First-principles data

Crystal	Symmetry	Method	Bulk elastic modulus [GPa]
HgCd3S3Se	P3m1	optB88-vdW	56
MgGeN₂	R3m	MACE-MPA-0 (machine-learned potential)	123
CsBa₂AsBr₂	P-6m2	r²SCAN	22
cubic GeTiO₃	-	GGA-PBEsol	198